According to DFT (PBE), AuReO4 (space group #63) has a net magnetization of 0.00 Bohr magnetons per atom.
According to r2SCAN+rVV10, LaBiFe2O6 (space group #146) has a ρ_calc of 7.63 g/cm3, an energy relative to competing phases of 10 meV per atom and an energy of cohesion of 5.56 eV/atom.
According to DFT (r2SCAN), Ca2ReMnH6 (space group #225) has an E_f of -0.32 eV/atom.
At the DFT (r2SCAN) level, KCuCrF6 (space group #2) shows a maximum local magnetic moment of 2.36 μB, a saturation magnetic polarisation Js of 0.18 T and an energetic preference for ferromagnetism over the lowest-lying alternative ordering of 4 meV per magnetic atom.
According to PBEsol against the same mixture, KRh4Zn2P2 (space group #123) (compare: mixture) has a PBEsol energy relative to the mixture of competing phases of 54 meV per atom.
Measurements on LiFeO2 (cubic, Fm-3m) find a density of 4.368 g/cm³ (single crystal). According to r2SCAN+U, lithium iron(III) oxide (space group #123) has a ρ_calc of 4.57 g/cm3.
According to r2SCAN+rVV10, strontium hydroxide (space group #164) has a calculated difference between the minimum direct gap and the fundamental band gap of the freestanding monolayer of 0.00 eV, an isolated-layer ionization energy IE (work function if metallic) of 5.32 eV, a work function difference ΔΦ between the two faces of a free-standing layer of 0.00 eV, a calculated bandgap difference ΔEg (isolated layer minus bulk crystal) of 0.04 eV and a net magnetic moment per unit area of a freestanding monolayer of 0 μB per nm².
According to hybrid DFT (HSE06), KYS2 (space group #160) has an E_f of -2.06 eV/atom.
According to DFT (r2SCAN), La2YMnO6 (space group #14) (remark: the magnetic order is undecided) has a net magnetization of 0.40 Bohr magnetons per atom.
According to r2SCAN+rVV10, BaBiO2I (space group #12) has a net magnetization of 0.00 Bohr magnetons per atom.
According to a test of r2SCAN's magnetic order (no splitting calculated), BaY2CuO5 (space group Pnma) has a mean AM spin splitting at the HSE06 level of 0.000 eV.
At the DFT (r2SCAN) level, CaZn2 (space group #141) shows a ρ_calc of 4.27 g/cm3, an energy relative to competing phases of 50 meV per atom, an energy of cohesion of 1.95 eV/atom and a density of states at the Fermi level of 0.59 per eV per atom.
According to r2SCAN+rVV10, K2SrTe2 (space group #164) has a ρ_calc of 3.49 g/cm3, an energy relative to competing phases of 83 meV per atom and an energy of cohesion of 3.22 eV/atom.
According to DFT (r2SCAN), K3AlZrBr10 (space group #160) has a V/N of 41.7 A^3/atom.
At the r2SCAN+U level, Pr2Mo2O7 (space group #88) shows a ρ_calc of 6.57 g/cm3 and an energy relative to competing phases of -13 meV per atom.
According to DFT (r2SCAN), Ta2NiC (space group #194) has an E_f of -0.38 eV/atom.